First-principles data

PBEsol+D3 predicts that the (11-20) ordered Mg0.4Cd0.6Te surface (space group No. 160) (film 6.9 angstroms in thickness) has an electron affinity χ of 3.5 eV.
PBEsol+D3(BJ) gives the (100) Bi3InSe6 surface (space group No. 36) (film 11.5 angstroms in thickness) an electron affinity χ of 3.5 eV.
HSE06+D3 gives a nanosheet of TeAsI (space group No. 11) (2-layer) an electron affinity χ of 4.3 eV.
r2SCAN+rVV10 gives a sheet of LiCrBr4 (space group P2/m) (1 layer) an electron affinity χ of 5.4 eV.
HSE06 predicts that the (110) fergusonite lanthanum niobate surface (space group No. 15) (film 4.9 angstroms in thickness) has an electron affinity χ of 2.1 eV.
PBEsol predicts that the (11-20) surface of YTlSSe (space group P63mc) (10.1 Å film) has an electron affinity χ of 2.8 eV.
r²SCAN gives the (001) LaCrS3 surface (space group No. 62) (film 13.0 angstroms in thickness) an electron affinity χ of 4.1 eV.
HISS+SOC predicts that the (010) PbGe2F6 surface (space group No. 12) (film 13.9 angstroms in thickness) has an electron affinity χ of 2.2 eV.
r²SCAN gives the (010) ordered Bi2S2.5Se0.5 surface (space group No. 12) (film 8.1 angstroms in thickness) an electron affinity χ of 4.5 eV.
HSE06+D3(BJ) gives a sheet of BiGaSnTe (space group R3m) (2 layers) (remark: doubtful) an electron affinity χ of 3.8 eV.
HSEsol gives a nanosheet of GeSbSe (space group No. 12) (layer count 1) an electron affinity χ of 4.1 eV.
PBEsol predicts that the (0001) surface plane of magnesium orthovanadate (Mg3V2O8) (space group No. 166) (film 13.7 angstroms in thickness) has an electron affinity χ of 5.6 eV.
rev-vdW-DF2 gives a nanosheet of ordered Zr0.75Ti0.25S2 (space group No. 166) (3-layer) an electron affinity χ of 5.8 eV.
r²SCAN gives the (010) Hg2ZnTe3 surface (space group No. 9) (film 20.3 angstroms in thickness) an electron affinity χ of 4.4 eV.
optPBE-vdW gives the (100) InGa3Al2N6 surface (space group No. 5) (film 4.8 angstroms in thickness) an electron affinity χ of 4.5 eV.
r²SCAN gives the (010) ordered Sn0.5Ge0.25Si0.25 surface (space group No. 6) (film thickness: 6.4 Å, termination: H) an electron affinity χ of 3.1 eV.
PBEsol gives the (100) surface of ZnTa2O6 (space group P42/mnm) (9.5 Å film) an electron affinity χ of 4.5 eV.
WC predicts that the (100) NaLi2CrO4 surface (space group No. 121) (film 5.0 angstroms in thickness) has an electron affinity χ of 3.6 eV.
HSE06+D3 predicts that a nanosheet of ZrSn2Se6 (space group No. 162) (layer count 1) has an electron affinity χ of 5.6 eV.
LDA predicts that a nanosheet of SbTeBr (space group No. 156) (2-layer) (remark: doubtful) has an electron affinity χ of 5.6 eV.
HISS predicts that the (110) surface of RbKNaSb (space group F-43m) (14.4 Å film) has an electron affinity χ of 1.5 eV.
HSE06 gives the (11-20) FrCrSe2 surface (space group No. 160) (film 7.7 angstroms in thickness) an electron affinity χ of 2.0 eV.
r2SCAN+rVV10 gives the (001) surface of MgFeF4 (space group C2/c) (3.6 Å film) an electron affinity χ of 4.0 eV.
HSE06 predicts that the (100) surface plane of palladium tetrafluoride (PdF4) (space group No. 43) (film 13.8 angstroms in thickness) has an electron affinity χ of 8.6 eV.